r²SCAN+rVV10 run on clean (110) surface of tungsten, pentanenitrile adsorbed, 1.13 nm² periodic slab model finished: shortest distance from the molecule's N to the surface's W = 2.01 Å, shortest distance from the molecule's C to the surface's W = 2.19 Å, elongation of the molecule's most stretched C-N bond on adsorption = 20 %, net Bader charge of the adsorbed molecule = -1.48 e